crystal & system & method & remark & result \\
\hline
cyclo[C(CH3)(O)CHCCHCH]_ads → cyclo[C(CH3)(O)CHCCCH]_ads + H_ads at the rhodium (100) surface & - & harmonic transition-state theory on optB88-vdW//rev-vdW-DF2 & the same calculation in rev-vdW-DF2 missed its lab check on barriers & log10 of the forward rate constant in s⁻¹ at 200 °C 7.7; log10 of the forward rate constant in s⁻¹ at 300 °C 8.7; log10 of the forward rate constant in s⁻¹ at 400 °C 9.4; log10(k_rev/s⁻¹) at 300 °C, per site at unit coverages 8.8 \\
SiH2N(CH3)2(ads) → N(CH3)2(ads) + SiH2(ads) on NiSi(010) (Ni–Si termination, axis order b < a < c) & - & harmonic transition-state theory on r2SCAN+rVV10//rev-vdW-DF2 & the same calculation in rev-vdW-DF2 missed its lab check on barriers & log10 of the forward rate constant in s⁻¹ at 200 °C 11.6; log10 of the forward rate constant in s⁻¹ at 300 °C 11.9; log10 of the forward rate constant in s⁻¹ at 400 °C 12.1; log10(k_rev/s⁻¹) at 300 °C, per site at unit coverages 9.3 \\
CCCHCHCHCO* → CHCHCHCC* + CO* on Ir(100) & - & harmonic transition-state theory on optB88-vdW//rev-vdW-DF2 & the same calculation in rev-vdW-DF2 missed its lab check on barriers & log10 of the forward rate constant in s⁻¹ at 200 °C 10.2; log10 of the forward rate constant in s⁻¹ at 300 °C 10.9; log10 of the forward rate constant in s⁻¹ at 400 °C 11.4; log10(k_rev/s⁻¹) at 300 °C, per site at unit coverages 0.0 \\
cleavage of the ring–SiH3 bond in cyclo[CH(SiH3)CHCHCHCH]*, giving (Cp)* and SiH3*, on the (110) face of the tetragonal phase of MoSi2 terminated by Mo/Si & - & harmonic transition-state theory on RPBE//rev-vdW-DF2 & the barrier may be far too high, as the path may not begin at the reactant's lowest pose & log10 of the forward rate constant in s⁻¹ at 200 °C 2.3; log10 of the forward rate constant in s⁻¹ at 300 °C 4.3; log10 of the forward rate constant in s⁻¹ at 400 °C 5.7; log10(k_rev/s⁻¹) at 300 °C, per site at unit coverages 5.7; log10 of the probability of reaction per surface impingement from the gas at 300 °C -8.9 \\
the reaction SiF2N(CH3)2* → N(CH3)2* + SiF2* on Si/Ti-terminated C54-TiSi2(131) (axes a < b < c) & - & harmonic transition-state theory on r2SCAN+rVV10//rev-vdW-DF2 & the same calculation in rev-vdW-DF2 missed its lab check on barriers & log10 of the forward rate constant in s⁻¹ at 200 °C 7.3; log10 of the forward rate constant in s⁻¹ at 300 °C 8.4; log10 of the forward rate constant in s⁻¹ at 400 °C 9.1; log10(k_rev/s⁻¹) at 300 °C, per site at unit coverages 9.5 \\
reaction SiH3N(CH3)2* → SiH2N(CH3)2* + H* on Si-terminated CoSi2(111) precovered with 6.3 CH2CHCH2 per nm² & 1.12 nm² surface supercell & harmonic transition-state theory on optB88-vdW//rev-vdW-DF2 & the same calculation in rev-vdW-DF2 missed its lab check on clean surfaces' barriers; the surface itself rearranges; the search may have missed a lower arrangement of the layer; no saddle, and the path may rise further; may be too fast, as any rise to the separated fragments isn't counted & log10 of the forward rate constant in s⁻¹ at 200 °C -8.6; log10 of the forward rate constant in s⁻¹ at 300 °C -5.2; log10 of the forward rate constant in s⁻¹ at 400 °C -2.9; log10 of the probability of reaction per impinging gas molecule at 300 °C, provided the layer does not block it -16.9 \\
reaction Ru(hfac)2(CO)2* → Ru(CF3C(O)CC(CF3)O)(hfac)(CO)2* + H* on Ru(0001) precovered with 15.7 Zn per nm² & 1.59 nm² cell, hfac: hexafluoroacetylacetonate & harmonic transition-state theory on rev-vdW-DF2 & this method missed its lab check on clean surfaces' barriers; the barrier may be too high, as the path starts above the reactants' lowest state; may be too fast, as any rise to the separated fragments isn't counted & log10 of the forward rate constant in s⁻¹ at 200 °C -12.3; log10 of the forward rate constant in s⁻¹ at 300 °C -8.0; log10 of the forward rate constant in s⁻¹ at 400 °C -4.9; log10 of the probability of reaction per surface impingement from the gas at 300 °C -23.0 \\
MoO2(acac)2* → MoO(acac)2* + O* on Mo(321), Al precoverage 5.4 nm⁻² & 1.67 nm² cell, acac: acetylacetonate & harmonic transition-state theory on rev-vdW-DF2 & this method missed its lab check on clean surfaces' barriers; may be too fast, as any rise to the separated fragments isn't counted & log10 of the forward rate constant in s⁻¹ at 200 °C 3.1; log10 of the forward rate constant in s⁻¹ at 300 °C 5.1; log10 of the forward rate constant in s⁻¹ at 400 °C 6.5; log10 of the probability of reaction per surface impingement from the gas at 300 °C 0.0 \\